1. yttrium gallium germanide Y2Ga3Ge [Pmm2]: DFT (r2SCAN) average volume per atom 21 Å3/atom
2. AcHI2 [R3m]: r2SCAN+rVV10 average volume per atom 33 Å3/atom
3. Co3MnO16P4 [Pm]: r2SCAN+U average volume per atom 11 Å3/atom
4. ytterbium oxyhydroxide [Pnma]: DFT (r2SCAN) average volume per atom 12 Å3/atom
5. zirconium aluminum boride Zr3AlB4 [Pmmm]: DFT (r2SCAN) average volume per atom 12 Å3/atom
6. Ca-Pt-Al compound Ca3Pt3Al8 [C2/m]: DFT (r2SCAN) average volume per atom 19 Å3/atom
7. sodium lanthanum protactinium nitride NaLa2PaN4 [Fmm2]: DFT (r2SCAN) average volume per atom 17 Å3/atom
8. Nb-Mo-Ir compound NbMoIr6 [P-6m2]: DFT (r2SCAN) average volume per atom 15 Å3/atom
9. strontium molybdate(IV) [Ibam]: r2SCAN+U average volume per atom 13 Å3/atom
10. rubidium thallium iridium chloride Rb2TlIrCl6 [Pmmn]: r2SCAN+rVV10 average volume per atom 29 Å3/atom
11. La6CuSe5 [C2/m]: r2SCAN+rVV10 average volume per atom 28 Å3/atom
12. Ir-Pt compound IrPt [R-3m]: DFT (r2SCAN) average volume per atom 15 Å3/atom
13. Y-Ru compound Y5Ru [C2/m]: DFT (r2SCAN) average volume per atom 29 Å3/atom
14. calcium titanium antimonide CaTiSb3 [Pbcm]: r2SCAN+rVV10 average volume per atom 26 Å3/atom
15. sodium calcium titanium phosphide Na4Ca2TiP4 [Cc]: DFT (r2SCAN) average volume per atom 24 Å3/atom
16. Zr-Rh-Pd-Ga compound ZrRhPdGa [F-43m]: DFT (r2SCAN) average volume per atom 16 Å3/atom